[PET-MAD-S 1.6+D3(BJ) (machine-learned potential)] Bi2Sb2Se3Te3, neutral Se-on-Sb antisite (3-fold site) in a sheet, 20-atom cell, from the pure elements: E_f = 1.09 eV
[r2SCAN meta-GGA] WVS4 (space group P-6m2, hexagonal), neutral W-site vacancy (v_W), 24-atom cell, from the pure elements (remark: doubtful: it includes the strain energy of another functional's geometry): E_f = 6.49 eV
[MACE-MPA-0 (machine-learned potential)] Cu3In2AlO6 (space group C2/m, monoclinic), neutral O-site vacancy (V_O) (next to 2 Al, 1 Cu and 1 In), 36-atom cell, from the pure elements: E_f = 4.29 eV
[MACE-MPA-0 (machine-learned potential)] BaSr2Ti3O9 (space group P4/mmm, tetragonal), neutral interstitial O (O_i), 30-atom cell, from the pure elements: E_f = 4.17 eV
[DFT-LDA] KNi2In9 (space group P6/mmm, hexagonal), neutral Ni-site vacancy (V_Ni), 24-atom cell, from the pure elements: E_f = 0.58 eV
[DFT (PBEsol)] Pd, neutral single vacancy (V_Pd), 27-atom cell, from the pure elements: E_f = 1.55 eV [lab value: Pd (fcc, Fm-3m): vacancy formation energy 1.85 eV]
[PBE+D3(BJ)] 1T-PtSe2, neutral Se-site vacancy (V_Se), under -2% of biaxial strain in the (0001) plane, 27-atom cell, Se-rich: E_f = 2.10 eV
[PET-OMat-S (machine-learned potential)] Ge7SeTe6 (space group R3, rhombohedral), neutral Se on the Te site (Se_Te) (site 1 of 2), 28-atom cell, from the pure elements: E_f = -0.19 eV